According to r2SCAN, La1 Ni2 Zn4 (P4₂/mnm) has an interband ε_2 at 3 eV of 15 and an interband ε_2 at 5 eV of 7.3.

At the r2SCAN level, Sr2CuGe2 (C2/m) shows an interband ε_2 at 3 eV of 10 and an interband ε_2 at 5 eV of 6.1.

At the r2SCAN level, Am3Si4 (Immm) shows an interband ε_2 at 0.5 eV of 22, an interband ε_2 at 0.75 eV of 20, an interband ε_2 at 1 eV of 20, an interband ε_2 at 1.25 eV of 22, an interband ε_2 at 1.5 eV of 18 and an interband ε_2 at 2 eV of 15.

According to r2SCAN, Bi1 In4 Sn5 (P4/mmm) has an interband ε_2 at 3 eV of 8.3 and an interband ε_2 at 5 eV of 1.4.

At the r2SCAN level, Cu1 Mg1 Rh2 (P4/mmm) shows an interband ε_2 at 3 eV of 13 and an interband ε_2 at 5 eV of 5.3.

According to r2SCAN, Ca1 Cu4 Ni2 (I4/mmm) has an interband ε_2 at 0.5 eV of 76, an interband ε_2 at 0.75 eV of 52, an interband ε_2 at 1 eV of 42, an interband ε_2 at 1.25 eV of 32, an interband ε_2 at 1.5 eV of 26 and an interband ε_2 at 2 eV of 18.

According to r²SCAN+rVV10, As3 Bi1 Sb2 Y6 (C2/m) has an interband ε_2 at 3 eV of 11 and an interband ε_2 at 5 eV of 9.8.

According to r²SCAN+rVV10, Ti2SbSe6 (C2/m) has an interband ε_2 at 3 eV of 7.0 and an interband ε_2 at 5 eV of 12.

According to r2SCAN, Pd1 Sn4 Sr2 Zn3 (P4̄m2) has an interband ε_2 at 0.5 eV of 54, an interband ε_2 at 0.75 eV of 35, an interband ε_2 at 1 eV of 31, an interband ε_2 at 1.25 eV of 15, an interband ε_2 at 1.5 eV of 10 and an interband ε_2 at 2 eV of 16.

At the r2SCAN level, Y3Pt4Al4 (Immm) shows an interband ε_2 at 3 eV of 11 and an interband ε_2 at 5 eV of 6.4.

According to r2SCAN, In4 Mg1 (I4/m) has an interband ε_2 at 0.5 eV of 142, an interband ε_2 at 0.75 eV of 124, an interband ε_2 at 1 eV of 88, an interband ε_2 at 1.25 eV of 48, an interband ε_2 at 1.5 eV of 34 and an interband ε_2 at 2 eV of 14.

At the r2SCAN level, Ir4 La3 Si4 (Immm) shows an interband ε_2 at 0.5 eV of 45, an interband ε_2 at 0.75 eV of 37, an interband ε_2 at 1 eV of 44, an interband ε_2 at 1.25 eV of 28, an interband ε_2 at 1.5 eV of 19 and an interband ε_2 at 2 eV of 15.

At the r2SCAN level, Hf2 Ni2 Pt1 (P4/mbm) shows an interband ε_2 at 0.5 eV of 68, an interband ε_2 at 0.75 eV of 52, an interband ε_2 at 1 eV of 41, an interband ε_2 at 1.25 eV of 26, an interband ε_2 at 1.5 eV of 20 and an interband ε_2 at 2 eV of 15.

According to r2SCAN, Li6Ag5Zn (C2/m) has an interband ε_2 at 0.5 eV of 67, an interband ε_2 at 0.75 eV of 41, an interband ε_2 at 1 eV of 33, an interband ε_2 at 1.25 eV of 17, an interband ε_2 at 1.5 eV of 12 and an interband ε_2 at 2 eV of 5.9.

At the r2SCAN level, Y3ZrAl8 (P3m1) shows an interband ε_2 at 0.5 eV of 72, an interband ε_2 at 0.75 eV of 41, an interband ε_2 at 1 eV of 36, an interband ε_2 at 1.25 eV of 27, an interband ε_2 at 1.5 eV of 24 and an interband ε_2 at 2 eV of 27.

At the r2SCAN level, MnPd2Ag (P4/mmm) shows an interband ε_2 at 3 eV of 13 and an interband ε_2 at 5 eV of 5.2.

At the r2SCAN level, Ca2 Ga12 Pt1 (P4/mmm) shows an interband ε_2 at 0.5 eV of 36, an interband ε_2 at 0.75 eV of 38, an interband ε_2 at 1 eV of 41, an interband ε_2 at 1.25 eV of 29, an interband ε_2 at 1.5 eV of 28 and an interband ε_2 at 2 eV of 28.

At the r2SCAN level, Au3 Sb1 (Cmcm) shows an interband ε_2 at 0.5 eV of 88, an interband ε_2 at 0.75 eV of 60, an interband ε_2 at 1 eV of 45, an interband ε_2 at 1.25 eV of 40, an interband ε_2 at 1.5 eV of 35 and an interband ε_2 at 2 eV of 20.

According to r2SCAN, C4 Hf5 Zr1 (C2/m) has an interband ε_2 at 3 eV of 10 and an interband ε_2 at 5 eV of 7.6.

At the r2SCAN level, Ag4 Al1 Ba2 Zn3 (P4̄m2) shows an interband ε_2 at 3 eV of 4.2 and an interband ε_2 at 5 eV of 3.9.

At the r²SCAN+rVV10 level, Bi1 Ge1 La4 Se2 (P2/m) shows an interband ε_2 at 3 eV of 8.2 and an interband ε_2 at 5 eV of 8.3.

At the r2SCAN level, As4 Ca3 Pd2 (C2/m) shows an interband ε_2 at 0.5 eV of 13, an interband ε_2 at 0.75 eV of 20, an interband ε_2 at 1 eV of 22, an interband ε_2 at 1.25 eV of 13, an interband ε_2 at 1.5 eV of 11 and an interband ε_2 at 2 eV of 14.

At the r2SCAN level, Ag4 Mg1 (I4/m) shows an interband ε_2 at 3 eV of 4.7 and an interband ε_2 at 5 eV of 3.6.

According to r2SCAN, In4 Mg1 Ni2 Y1 (Amm2) has an interband ε_2 at 0.5 eV of 70, an interband ε_2 at 0.75 eV of 44, an interband ε_2 at 1 eV of 40, an interband ε_2 at 1.25 eV of 23, an interband ε_2 at 1.5 eV of 20 and an interband ε_2 at 2 eV of 21.